DFT results

HSE06 defect and phase energies in mass-action equilibrium gives GaSe doped to 10^17.56 cm⁻³ with cadmium and grown at 900 °C in 10^−2.5 bar of hydrogen with the anion chemical potential a fraction 0.84 of the way from the anion-poor to the anion-rich limit a supersaturation of -0.0380 eV.